Compound & Space group & Method & B$_0$ [GPa] \\
\hline
rhombohedral Cs$_2$Rb$_2$BeP$_2$ & R$\bar{3}$m & HSE06 & 15 \\
trigonal TiSiC$_2$ & P3m1 & LDA & 187 \\
rhombohedral Y$_2$ZnPd$_3$ & R$\bar{3}$m & r2SCAN & 115 \\
NbTa$_2$GeSi$_5$ & C2 & PBEsol & 189 \\